Simulation summary

Formula, Symmetry, Case, Functional, Cell volume per atom [Å3/atom]
Sr3LaMo3O12, P-1, -, r²SCAN+U, 13.0
monoclinic Ga5Ge3, "C2/m, #12", spin-unpolarized, r²SCAN, 21.1